| Crystal | Case | Theory | Remark | min. E_seg, E(most stable segregation site) − E(most stable site in bulk W) [eV] |
|---|---|---|---|---|
| Mo at the Σ3 (112)[11̄0] symmetric tilt grain boundary (coherent twin) in bcc W | boundary loaded with 1.36 solute atoms per nm² | r2SCAN | this method missed its lab check | -0.05 |